Formula; Symmetry; Case; Theory; Remark; Result
trigonal W₂SSe₂Te; P3m1; neutral missing Se atom (v_Se) (site 1 of 2), 24-atom supercell; HSE06+D3(BJ); -; "calculated widest gap near the Fermi level 0.771 eV; calculated gap between filled and empty levels 0.771 eV"
monoclinic ZrCrTa₂C₄; C2/m; -; r2SCAN; -; net magnetic moment 0.30 μB/atom
orthorhombic Ca₅InSi₂; Fmmm; neutral Ca antisite on the In site (Ca_In), 32-atom supercell; HISS; -; density of states within about 0.4 eV of the Fermi level 0.350 states/eV per atom
tetragonal MgSc₃Ru₂; P4/mmm; Pt atom occupying a Ru lattice site (Pt_Ru), sublattice concentration 1/8; PBEsol; -; density of states within about 0.4 eV of the Fermi level 0.533 states/eV per atom
tetragonal SnSi₄CGe₄; I4̄m2; -; PBEsol; -; density of states within about 0.4 eV of the Fermi level 0.184 states/eV per atom
tetragonal In₂Al₃PAs₄; I4̄m2; neutral native As interstitial (Asᵢ), 30-atom supercell; optPBE-vdW; -; "calculated widest gap near the Fermi level 0.394 eV; calculated gap between filled and empty levels 0.000 eV"
Mg₄Y₃Cu₂; -; (001)-cut slab, ~8 Å thick, indexed on the ordered crystal's axes, outermost Y replaced by Sc; r2SCAN; doubtful; density of states within about 0.2 eV of the Fermi level 0.704 states/eV per atom
tetragonal NaPoSe₂; I4₁/amd; (101) slab, 16.0 Å thick; r2SCAN; doubtful; density of states within about 0.2 eV of the Fermi level 0.297 states/eV per atom
tetragonal GeS₂; I4̄2d; Ir atom occupying a Ge lattice site (Ir_Ge), sublattice concentration 1/10; r2SCAN+rVV10; -; "net spin moment of the cell 1 μB; largest spin moment on one atom 0.403 μB"
SnGe6STe6; Cm; neutral Ge vacancy (site 5 of 6), 42-atom cell, from the pure elements; r2SCAN; doubtful; formation energy 0.23 eV
LaYSi2; Amm2; -; r2SCAN+D3(BJ); -; "density of states within about 0.4 eV of the Fermi level 0.604 states/eV per atom; energy of mixing from LaSi and YSi in the Cmcm structure 41.85 meV/atom"
tetragonal Au₁₄ZnIn; P4/mmm; Pd atom occupying an Au lattice site (Pd_Au) (site 2 of 5), sublattice concentration 1/28; optB88-vdW; -; density of states within about 0.4 eV of the Fermi level 0.319 states/eV per atom
monoclinic SrCa₅S₆; C2/m; (010) slab, 12.1 Å thick; rev-vdW-DF2; -; ionization energy 4.71 eV
tetragonal WCo₃Al₂; P4/mmm; (101) slab, 7.9 Å thick; HSE06; -; calculated band gap 0.00 eV
trigonal InAl₂; P3̄m1; Cd atom occupying an Al lattice site (Cd_Al), sublattice concentration 1/18; LDA; -; density of states within about 0.4 eV of the Fermi level 0.412 states/eV per atom
tetragonal Ni₆SbTe₂; I4mm; (100) slab, 7.5 Å thick; PBEsol; -; density of states within about 0.2 eV of the Fermi level 0.883 states/eV per atom
cubic Mn₄Co₈SnPb₃; Pm3̄m; -; PBEsol; -; "density of states within about 0.4 eV of the Fermi level 0.509 states/eV per atom; spin polarisation near the Fermi level 32.99 %; largest spin moment on one atom 3.306 μB; magnetocrystalline anisotropy (positive for an easy axis) 0.000 meV/atom; magnetocrystalline anisotropy per volume (positive for an easy axis) 0.000 MJ/m³; orbital moment of the most magnetic element 0.024 μB"
orthorhombic Ti₂AgCuAl₂; Amm2; neutral missing Ag atom (v_Ag) (12-fold site), 36-atom supercell, referenced to the pure elements; r2SCAN+D3(BJ); doubtful: it includes the strain energy of another functional's geometry; formation energy 1.42 eV
Zn4STe3; Amm2; neutral Te interstitial, 32-atom cell; evGW0@PBEsol; -; "calculated widest gap near the Fermi level 1.765 eV; calculated gap between filled and empty levels 1.765 eV"
TiMn₂S₆; -; free-standing 2D crystal; r2SCAN; -; ionization energy 5.97 eV
hexagonal Ta₄AuSiC₂; P6̄m2; -; LDA; -; density of states within about 0.4 eV of the Fermi level 0.429 states/eV per atom
monoclinic Sb₆S₄Te₅; C2/m; free-standing 2D crystal, 1L; rVV10; -; electron affinity 4.98 eV
RuCu3Zn4; P4/mmm; neutral Cu-on-Ru antisite, 32-atom cell, from the pure elements; PBEsol; -; formation energy 0.04 eV
orthorhombic Au₂InSn; Pmmn; -; PET-OMAD-S (machine-learned potential); -; lowest optical phonon at the zone centre (negative if imaginary) 33.87 cm⁻¹
monoclinic YMn₃Al₂Ga₂O₁₂; C2/m; -; PBEsol; not the ground state; net magnetic moment 0.60 μB/atom
triclinic Cu₂C₃S₃; P1̄; Si atom occupying a C lattice site (Si_C) (site 3 of 3), sublattice concentration 1/12; PBEsol; -; density of states within about 0.4 eV of the Fermi level 0.227 states/eV per atom
rhombohedral Nb₃PdS₆; R3̄; (112̄0) slab, 5.8 Å thick; HSE06; doubtful: it includes the strain energy of another functional's geometry; surface energy 0.38 J/m2
trigonal Zr₂Ni₄ZnAl; P3̄m1; -; PBEsol; -; volume 14.1 Å³/atom
hR24-WB₃; -; (101̄0) slab, 7.5 Å thick; PBEsol; -; density of states within about 0.2 eV of the Fermi level 0.307 states/eV per atom
hexagonal TaNi₃; P6₃/mmc; (0001) slab, 8.5 Å thick; r2SCAN; -; "mean distance to the nearest neighbour 2.503 Å; distance between the film's outermost nuclei 6.300 Å; shortest distance between two atoms 2.489 Å"
MgTe; R-3m; sheet, 3 layers; rVV10; -; ionization energy 5.64 eV
RbCaSb; P4/nmm; -; PBEsol; -; volume 39.7 Å³/atom